- Ba2AuN (space group R-3m, #166): r2SCAN+rVV10 and r2SCAN strongest infrared line 168 cm-1, strongest infrared line's intensity 2972 km/mol, total infrared intensity 3945 km/mol, highest polar longitudinal frequency 395 cm-1
- La2AgGaSe5 (space group Cmc21, #36): r2SCAN+rVV10 isochoric specific heat at 298 K 0.255 J/(g K)